Computed values

ScAlCO (R3̄m, #166) by r²SCAN+rVV10 -> density 3.59 g/cm^3, energy relative to the most stable decomposition products 15 meV per atom, cohesive energy Ec 6.58 eV/atom
Ba₂YBiO₆ (barium yttrium bismuth oxide) (R3̄, #148) by r²SCAN -> depth of the hole polaron level 1.54 eV, self-trapping energy of the hole polaron 0.408 eV